{"compound": "AgBa₅Zn₄", "space_group": "P4/mmm", "method": "PET-OMat-S (machine-learned potential)", "polycrystalline shear modulus in the Voigt-Reuss-Hill approximation [GPa]": 13.78, "polycrystalline Young's modulus (Hill) [GPa]": 33.94, "single-crystal elastic constant C11 [GPa]": 38.22, "single-crystal elastic constant C12 [GPa]": 12.44, "single-crystal elastic constant C13 [GPa]": 12.99, "single-crystal elastic constant C33 [GPa]": 36.09}
{"compound": "AsO₈VY₂", "space_group": "I4̄m2", "method": "DFT (PBEsol)", "polycrystalline shear modulus in the Voigt-Reuss-Hill approximation [GPa]": 53.75, "polycrystalline Young's modulus (Hill) [GPa]": 142.6, "highest Γ-point phonon frequency of the simulation cell [1/cm]": 895.2, "E_mix (ref. YVO₄ and YAsO₄, both I41/amd) [meV per atom]": -0.288, "Hill-averaged Poisson ratio": 0.327, "aggregate compressional wave velocity VP [km/s]": 6.775}
{"compound": "MgTaTi", "space_group": "P4/nmm", "method": "EAM (force field)", "polycrystalline shear modulus in the Voigt-Reuss-Hill approximation [GPa]": 32.46, "polycrystalline Young's modulus (Hill) [GPa]": 85.32, "single-crystal elastic constant C11 [GPa]": 105.6, "single-crystal elastic constant C12 [GPa]": 62.61, "single-crystal elastic constant C13 [GPa]": 67.91, "single-crystal elastic constant C33 [GPa]": 85.07}
{"compound": "Cd₂S₃SeZn₂", "space_group": "Cm", "method": "MACE-MPA-0 (machine-learned potential)", "polycrystalline shear modulus in the Voigt-Reuss-Hill approximation [GPa]": 20.73, "polycrystalline Young's modulus (Hill) [GPa]": 55.26, "highest Γ-point phonon frequency of the simulation cell [1/cm]": 288.4, "Hill-averaged Poisson ratio": 0.333, "aggregate compressional wave velocity VP [km/s]": 4.246, "transverse sound velocity vt of the polycrystalline aggregate [km/s]": 2.127}
{"compound": "chalcopyrite AgGaTe₂", "method": "MACE-MPA-0 (machine-learned potential)", "polycrystalline shear modulus in the Voigt-Reuss-Hill approximation [GPa]": 14.39, "polycrystalline Young's modulus (Hill) [GPa]": 38.22, "single-crystal elastic constant C11 [GPa]": 48.81, "single-crystal elastic constant C12 [GPa]": 30.89, "single-crystal elastic constant C13 [GPa]": 31.65, "single-crystal elastic constant C33 [GPa]": 47.09}
{"compound": "BiCsHIn", "space_group": "P3m1", "method": "PET-MAD-S 1.6 (machine-learned potential)", "polycrystalline shear modulus in the Voigt-Reuss-Hill approximation [GPa]": 12.44, "polycrystalline Young's modulus (Hill) [GPa]": 31.20, "single-crystal elastic constant C11 [GPa]": 49.51, "single-crystal elastic constant C12 [GPa]": 14.34, "single-crystal elastic constant C13 [GPa]": 11.33, "single-crystal elastic constant C33 [GPa]": 26.42}
{"compound": "S₄Zr₅", "space_group": "I4/m", "method": "MACE-MPA-0 (machine-learned potential)", "polycrystalline shear modulus in the Voigt-Reuss-Hill approximation [GPa]": 35.06, "polycrystalline Young's modulus (Hill) [GPa]": 92.55, "single-crystal elastic constant C11 [GPa]": 109.4, "single-crystal elastic constant C12 [GPa]": 76.75, "single-crystal elastic constant C13 [GPa]": 57.61, "single-crystal elastic constant C33 [GPa]": 175.6}
{"compound": "Hf₂O₈SnZr", "space_group": "P4̄2m", "method": "MACE-MPA-0 (machine-learned potential)", "polycrystalline shear modulus in the Voigt-Reuss-Hill approximation [GPa]": 41.76, "polycrystalline Young's modulus (Hill) [GPa]": 117.7, "highest Γ-point phonon frequency of the simulation cell [1/cm]": 723.0, "E_mix (ref. Zr₃SnO₈ and Hf₃SnO₈, both P4̄3m) [meV per atom]": 2.180, "Hill-averaged Poisson ratio": 0.409, "aggregate compressional wave velocity VP [km/s]": 5.686}
{"compound": "RuSc₄Zn", "space_group": "P4/mmm", "method": "DFT (PBEsol)", "polycrystalline shear modulus in the Voigt-Reuss-Hill approximation [GPa]": 44.70, "polycrystalline Young's modulus (Hill) [GPa]": 112.8, "single-crystal elastic constant C11 [GPa]": 158.6, "single-crystal elastic constant C12 [GPa]": 46.02, "single-crystal elastic constant C13 [GPa]": 54.20, "single-crystal elastic constant C33 [GPa]": 97.54}
{"compound": "Br₄GeLa₄Si", "space_group": "P2/m", "method": "rev-vdW-DF2", "polycrystalline shear modulus in the Voigt-Reuss-Hill approximation [GPa]": 13.75, "polycrystalline Young's modulus (Hill) [GPa]": 34.94, "highest Γ-point phonon frequency of the simulation cell [1/cm]": 259.0, "E_mix (ref. La₂SiBr₂ and La₂GeBr₂, both R3̄m) [meV per atom]": 0.006, "Hill-averaged Poisson ratio": 0.271}
{"compound": "CuLaSe₃Sr", "space_group": "P2₁/m", "method": "DFT (PBEsol)", "polycrystalline shear modulus in the Voigt-Reuss-Hill approximation [GPa]": 25.00, "polycrystalline Young's modulus (Hill) [GPa]": 64.14, "Hill-averaged Poisson ratio": 0.283, "aggregate compressional wave velocity VP [km/s]": 3.873, "transverse sound velocity vt of the polycrystalline aggregate [km/s]": 2.131}
{"compound": "LaO₆Sc₃", "space_group": "R3", "method": "DFT (r2SCAN)", "polycrystalline shear modulus in the Voigt-Reuss-Hill approximation [GPa]": 74.00, "polycrystalline Young's modulus (Hill) [GPa]": 192.3, "E_mix (ref. La₂O₃ and Sc₂O₃, both R3̄c) [meV per atom]": -1.797, "Hill-averaged Poisson ratio": 0.300, "aggregate compressional wave velocity VP [km/s]": 7.340, "transverse sound velocity vt of the polycrystalline aggregate [km/s]": 3.926}